{"compound": "SnSrP (100)", "space_group": "P4/nmm", "system": "10.8-Å-thick slab", "method": "DFT (PBEsol)", "workfunction [eV]": 3.57}
{"compound": "MoTaTeSe₃", "system": "two-dimensional structure", "method": "PBEsol+SOC", "remark": "doubtful", "workfunction [eV]": 5.40}
{"compound": "PtNi2", "space_group": "P2/m", "system": "(001) surface, 12.5 Å film", "method": "DFT (PBEsol)", "workfunction [eV]": 5.41}
{"compound": "Al₂Ru₄NbTi (11-20)", "space_group": "R-3m", "system": "10.7-Å-thick slab", "method": "r2SCAN meta-GGA", "workfunction [eV]": 4.57}
{"compound": "MoPt2-type Ni₂V (001)", "system": "3.8-Å-thick slab", "method": "r2SCAN meta-GGA", "workfunction [eV]": 4.99}
{"compound": "PtSi₂C₂Sn (010)", "space_group": "Imm2", "system": "4.8-Å-thick slab", "method": "DFT (PBE)", "workfunction [eV]": 4.86}
{"compound": "rhombohedral Bi", "space_group": "R-3m", "system": "(11-20) surface, 13.8 Å film", "method": "r²SCAN+D3(BJ)-ATM", "workfunction [eV]": 4.12, "measured": "Bi (R-3m): work function 4.23 eV (photoelectric)"}
{"compound": "NiTiSi₂", "system": "(100)-cut slab, slab thickness of about 8 Å, surface indexed in the ordered cell", "method": "DFT (PBE)", "workfunction [eV]": 4.29}
{"compound": "WC-type niobium nitride (11-20)", "system": "5.9-Å-thick slab", "method": "DFT (PBEsol)", "workfunction [eV]": 4.09, "measured": "NbN (phase not stated): work function 3.92 eV"}
{"compound": "vanadium disulfide (VS₂)", "space_group": "P-3m1", "system": "two-dimensional structure, 2 ML", "method": "r2SCAN meta-GGA", "workfunction [eV]": 5.62}
{"compound": "tungsten mononitride (WN)", "space_group": "P6₃mc", "system": "(10-10) facet, 7.6-Å-thick slab", "method": "DFT (PBE)", "workfunction [eV]": 4.34, "measured": "WN (phase not stated): work function 5 eV"}
{"compound": "ReMoS₂Te₂ (110)", "space_group": "Imm2", "system": "15.0-Å-thick slab", "method": "DFT (PBEsol)", "workfunction [eV]": 4.75}
{"compound": "silver chromium diselenide (AgCrSe₂)", "space_group": "R3m", "system": "(11-20) facet, 3.8-Å-thick slab", "method": "DFT (PBE)", "workfunction [eV]": 4.85}
{"compound": "BaPd₂SbBi (010)", "space_group": "Pmm2", "system": "17.1-Å-thick slab", "method": "DFT (PBEsol)", "workfunction [eV]": 3.54}
{"compound": "D019 Cd₃Mg (0001)", "space_group": "P6₃/mmc", "system": "5.1-Å-thick slab", "method": "r2SCAN meta-GGA", "workfunction [eV]": 3.89}
{"compound": "TiGeSi", "system": "(010)-cut slab, slab thickness of about 9 Å, surface indexed in the ordered cell", "method": "r2SCAN meta-GGA", "workfunction [eV]": 3.76}
{"compound": "In₃Ag₂", "system": "(0001)-cut slab, ~12 Å thick", "method": "r²SCAN+rVV10", "workfunction [eV]": 4.27}
{"compound": "CrB-type calcium monosilicide (001)", "space_group": "Cmcm", "system": "7.7-Å-thick slab", "method": "r2SCAN meta-GGA", "workfunction [eV]": 3.53}
{"compound": "NiSi", "system": "(001) film, about 11 Å thick, with Pt for the outermost Ni", "method": "DFT (PBE)", "workfunction [eV]": 4.83}
{"compound": "Sn₂ZnNi (11-20)", "space_group": "P-3m1", "system": "4.2-Å-thick slab", "method": "DFT (PBEsol)", "workfunction [eV]": 4.48}
{"compound": "SrCaSi", "space_group": "Pnma", "system": "(010) surface, 4.9 Å film", "method": "DFT (PBEsol)", "workfunction [eV]": 2.19}
{"compound": "Bi₂Ir (010)", "space_group": "P2₁/c", "system": "13.6-Å-thick slab", "method": "r²SCAN+SOC", "workfunction [eV]": 4.23}
{"compound": "TiIrSi2", "space_group": "P21/m", "system": "(001) surface, 12.0 Å film", "method": "DFT (PBEsol)", "workfunction [eV]": 4.94}
{"compound": "ZrRuN2", "space_group": "R-3m", "system": "(11-20) surface, 6.6 Å film", "method": "rev-vdW-DF2", "workfunction [eV]": 4.33}